According to rSCAN, a free-standing 2D crystal of tin disulfide (SnS2) (biaxially strained in plane by +1.5%) has a hole conductivity effective mass (directional harmonic mean) of 0.498 m_e, an energy relative to the unstrained structure of 4.654 meV per atom and a mean in-plane 2D stress (positive = tensile) of 1.388 N/m.
According to PBEsol, GeZrO4 [P21/m] (-2% uniaxial strain along [010]) has a hole conductivity effective mass (directional harmonic mean) of 2.277 m_e.
At the PBEsol level, Sr2ScTaO6 [P4/mmm] (remark: doubtful) shows a hole conductivity effective mass (directional harmonic mean) of 1.438 m_e.
At the PBEsol level, Mg3Cd2O5 [I4/mmm, tetragonal] (-1.2% isotropic strain within the (100) plane) (remark: doubtful) shows a hole conductivity effective mass (directional harmonic mean) of 0.671 m_e.
According to PBEsol, Sc5Al3N8 [P3m1] has a hole conductivity effective mass (directional harmonic mean) of 0.426 m_e and an E_rel (reference: P-6m2 ordering, 75% unlike pairs) of -26.55 meV per atom.
At the r2SCAN+D4 level, a free-standing 2D crystal of Sb2AsPS8 shows a hole conductivity effective mass (directional harmonic mean) of 0.246 m_e.
According to PBEsol, Al3B5N8 [Cm, monoclinic] (uniaxial strain ε = -1% along [100]) has a hole conductivity effective mass (directional harmonic mean) of 0.722 m_e, an energy relative to the unstrained structure of 1.231 meV per atom and a uniaxial stress (tension positive) of -5.164 GPa.
At the PBEsol level, MgZnSn2O6 [R3] shows a hole conductivity effective mass (directional harmonic mean) of 2.028 m_e, a VRH shear modulus G of 63.50 GPa, a VRH Young's modulus of 167.7 GPa, an elastic stiffness coefficient c11 of 289.2 GPa and an elastic stiffness coefficient c12 of 135.8 GPa.
At the PBE+D3(BJ) level, monoclinic sodium carbonate (+3% isotropic strain within the (010) plane) (remark: doubtful) shows a hole conductivity effective mass (directional harmonic mean) of 3.007 m_e.
At the mBJ level, Ga2InN3 [R3, rhombohedral] (uniaxial strain ε = +1.6% along [0001]) shows a hole conductivity effective mass (directional harmonic mean) of 0.514 m_e.
According to PBEsol, NaMgBO3 [C2/c] (remark: doubtful) has a hole conductivity effective mass (directional harmonic mean) of 1.614 m_e.
According to GFN1-xTB (tight binding), GeSiC2 [P-4m2, tetragonal] (-2.25% isotropic strain within the (001) plane) has a hole conductivity effective mass (directional harmonic mean) of 0.677 m_e, an energy relative to the unstrained structure of 12.40 meV per atom and an average in-plane normal stress (+ tensile, − compressive) of -7.646 GPa.
At the LDA level, Pb2Zn2TeSe3 [Fmm2, orthorhombic] shows a hole conductivity effective mass (directional harmonic mean) of 0.431 m_e.
According to PBE, Li2BiNbO6 [Amm2] has a hole conductivity effective mass (directional harmonic mean) of 3.233 m_e.
According to GFN1-xTB (tight binding), a free-standing 2D crystal of platinum diselenide (PtSe2) (+2.4% in-plane uniaxial strain perpendicular to the shortest lattice vector) has a hole conductivity effective mass (directional harmonic mean) of 1.802 m_e, an energy relative to the unstrained structure of 3.312 meV per atom and a uniaxial stress (tension positive) of 1.116 N/m.
According to rev-vdW-DF2, HfSn2S3Se3 [Cm, monoclinic] (remark: doubtful: the gap is so narrow that the bands may be inverted) has a hole conductivity effective mass (directional harmonic mean) of 0.491 m_e.
At the LDA level, AlYO3 [P3m1, trigonal] shows a hole conductivity effective mass (directional harmonic mean) of 1.246 m_e, a VRH shear modulus G of 31.21 GPa, a VRH Young's modulus of 85.88 GPa, an elastic stiffness coefficient c11 of 274.1 GPa and an elastic stiffness coefficient c12 of 147.9 GPa.
At the PBEsol level, AlInGa2O6 [P-3m1] shows a hole conductivity effective mass (directional harmonic mean) of 1.626 m_e, a VRH shear modulus G of 76.40 GPa, a VRH Young's modulus of 203.0 GPa, an elastic stiffness coefficient c11 of 296.6 GPa and an elastic stiffness coefficient c12 of 188.4 GPa.
At the PBEsol level, Na2TaNbO6 [R3, rhombohedral] (remark: doubtful) shows a hole conductivity effective mass (directional harmonic mean) of 4.870 m_e.
According to optB88-vdW, ScGaSb2 [P3m1, trigonal] (remark: doubtful) has a hole conductivity effective mass (directional harmonic mean) of 0.195 m_e.
At the LAK level, AlB7P8 [Imm2, orthorhombic] shows a hole conductivity effective mass (directional harmonic mean) of 0.442 m_e.
According to LDA, In2Al3N5 [R3m, rhombohedral] has a hole conductivity effective mass (directional harmonic mean) of 0.556 m_e.
At the PBE level, CdZn2Te3 [P3m1, trigonal] (uniaxial strain ε = -2% along [1-100]) shows a hole conductivity effective mass (directional harmonic mean) of 0.180 m_e, an energy relative to the unstrained structure of 1.962 meV per atom and a uniaxial stress (tension positive) of -0.988 GPa.
At the r2SCAN level, calcite-type nickel carbonate (uniaxial strain ε = +2% along [11-20]) (remark: doubtful) shows a hole conductivity effective mass (directional harmonic mean) of 3.300 m_e.